{"compound": "Ru(C6H6)(CHD)-based thermal ALD of Ru on a Ru(0001) substrate with O2 as the counter-reactant", "system": "doses: 10 Pa for 2 s then 100 Pa for 10 s, with 5 s purges, chd: 1,3-cyclohexadiene", "method": "a mean-field microkinetic model on RPBE//rev-vdW-DF2 (worse than guessing on published processes)", "remark": "this model missed its lab check; depends on steps whose barriers are unknown; the model has no sink for the precursor's carbon, so any that stays limits growth; etching; that may be false, as this functional puts deposition too far uphill; etching may be this functional's error", "net Ru growth per cycle (400 °C) [atoms/nm²]": -1.1}